DFT results

With r2SCAN ΔSCF on r2SCAN+rVV10 geometries, we obtain for a surface O atom (bonded to H and Zn, and to Al of the adsorbate; 0.6 Å above the adsorbate-free surface's top heavy atom; one of 2 alike) beside intact adsorbed AlCl3 on hydroxylated wurtzite ZnO(0001), with 5.6 bridging OH per nm² (coverage 0.92 per nm²) (remark: its lab check passed, but had no case like this; the slab has an unscreened polarization field; partly dissociated, with a bond stretched by over 18%; at best metastable, as a reacted form is lower; a bond of the surface opens) a relaxation contribution to the O 1s chemical shift with respect to the substrate peak of 1.47 eV.